With r²SCAN ΔSCF, we obtain for O on N's site next to S on N's site in BN (F-43m) (charge 0, atom: B with 2 N at 1.51 Å, 1 B at 1.68 Å and 1 S at 1.92 Å, 1.9 Å from the defect) (remark: such values missed their lab check, which had only other elements) a core-level B 1s binding-energy shift (relative to the perfect crystal) of -1.83 eV, an initial-state part of the B 1s shift (relative to the perfect crystal) of -1.43 eV and a final-state (screening) part of the B 1s shift (relative to the perfect crystal) of -0.40 eV. With r²SCAN ΔSCF on r²SCAN+rVV10 geometries, we obtain for a B atom (in BBr2; bonded to 2 Br, and to O of the surface) of the adsorbed product of the step O-H* + BBr3 → O-BBr2* + HBr on α-cristobalite SiO2(101) with 4.9 single silanols per nm² (coverage 0.61 per nm²) (remark: not checked against measurements; the product may have lower forms) a core-level B 1s binding-energy shift (relative to B bonded to 3 Br in gaseous BBr3) of -0.45 eV, an initial-state part of the B 1s shift (relative to B bonded to 3 Br in gaseous BBr3) of -0.22 eV and a final-state (screening) part of the B 1s shift (relative to B bonded to 3 Br in gaseous BBr3) of -0.23 eV. With PBEsol ΔSCF on r²SCAN geometries, we obtain for the complex formed by a scandium substitutional on aluminum and a boron substitutional on aluminum in AlN (charge 0, atom: B with 4 N at 1.62 to 1.72 Å, part of the defect) (remark: such values missed their lab check, which had only other elements) a core-level B 1s binding-energy shift (relative to B on Al's site at charge 0) of -0.08 eV. Calculations on the complex formed by a titanium substitutional on magnesium and a boron substitutional on magnesium in MgO (charge +3, atom: B with 3 O at 1.40 to 1.41 Å and 3 Mg at 2.44 Å, part of the defect) with r²SCAN ΔSCF (remark: such values missed their lab check, which had only other elements) yield a core-level B 1s binding-energy shift (relative to B on Mg's site at charge +1) of 0.59 eV, an initial-state part of the B 1s shift (relative to B on Mg's site at charge +1) of 0.55 eV and a final-state (screening) part of the B 1s shift (relative to B on Mg's site at charge +1) of 0.04 eV. Calculations on a B atom (in BCl2; bonded to 2 Cl, and to Si of the surface) of the adsorbed product of the step Si-H* + BCl3 → Si-BCl2* + HCl on Si0.5Ge0.5(100)-(2×1), with one H on each dimer atom (coverage 0.82 per nm²) with HSE06 ΔSCF on r²SCAN+rVV10 geometries (remark: not checked against measurements; one random arrangement of the alloy; the product may have lower forms; less sure, as electrons probably drifted into a level that the hole pulls down) yield a core-level B 1s binding-energy shift (relative to B bonded to 3 Cl in gaseous BCl3) of -4.22 eV. With r²SCAN ΔSCF on r²SCAN+rVV10 geometries, we obtain for a B atom (in BCl2; bonded to 2 Cl, and to C of the surface) of reacted BCl3 (split into BCl2 (on C) and Cl (on C)) on diamond(100)-2×1, clean, symmetric-dimer model (at a coverage of 0.99/nm²) (remark: not checked against measurements; other products may be lower; less sure, as electrons probably drifted into a level that the hole pulls down) a core-level B 1s binding-energy shift (relative to B bonded to 3 Cl in gaseous BCl3) of -2.63 eV and a final-state (screening) part of the B 1s shift (relative to B bonded to 3 Cl in gaseous BCl3) of -2.06 eV. With HSE06 ΔSCF on r²SCAN geometries, we obtain for B on C's site next to B on Si's site in 4H-SiC (P63mc) (4H polytype, charge 0, on the C site with 4 Si at 1.89 Å and the Si site with 4 C at 1.89 to 1.90 Å, atom: B with 3 Si at 1.92 Å, part of the defect) (remark: such values missed their lab check, which had only other elements) a core-level B 1s binding-energy shift (relative to B on Si's site at charge -1) of -1.32 eV. With HSE06 ΔSCF on r²SCAN+rVV10 geometries, we obtain for a B atom (bonded to 3 F, and to O of the surface) of intact adsorbed BF3 on bare, unpassivated (101) surface of the anatase polymorph of TiO2 (at a coverage of 0.86/nm²) (remark: not checked against measurements) a core-level B 1s binding-energy shift (relative to B bonded to 3 F in gaseous BF3) of -3.85 eV.